Calculations on As substituting for N (site 2 of 3) in monoclinic HfTiNbN₃ in C2 (1 of 15 replaced) with revPBE (remark: doubtful: it includes the strain energy of another functional's geometry) yield a substitution energy of 4.84 eV.
With DFT (PBE), we obtain for Sb substituting for Ge (4-fold site) in cubic spinel Ge₃N₄ (1 of 12 replaced) (remark: doubtful) a substitution energy of 2.59 eV.
With MACE-MPA-0 (machine-learned potential), we obtain for Pd substituting for Cu in KY2CuS4 in Cmcm (1 in 4) a substitution energy of 0.42 eV.
With DFT (PBEsol), we obtain for C substituting for N in willemite-II Si₃N₄ (1 of 16 replaced) (remark: doubtful: it includes the strain energy of another functional's geometry) a substitution energy of 3.42 eV.
Calculations on Sb substituting for S (next to 1 Mo and 2 W) in monoclinic WMoSSe₃ in Cm (1 of 4 replaced) with PBE+D3(BJ) yield a substitution energy of 2.59 eV.
Calculations on Cl substituting for O (next to 5 Mg and 1 Zn) in monoclinic Mg₅ZnO₆ in C2/m (1 of 12 replaced) with DFT (PBE) yield a substitution energy of 6.05 eV.
Calculations on Cd substituting for Sb (next to 6 Se) in rhombohedral GeSb₂Se₂Te₂ in R3m (1 of 8 replaced) with rVV10 (remark: doubtful: it includes the strain energy of another functional's geometry) yield a substitution energy of -0.42 eV.
Calculations on Na substituting for K in K2SnCl6 in P21/c (1 in 8) with r²SCAN+D3(BJ) (remark: doubtful: it includes the strain energy of another functional's geometry) yield a substitution energy of 0.76 eV.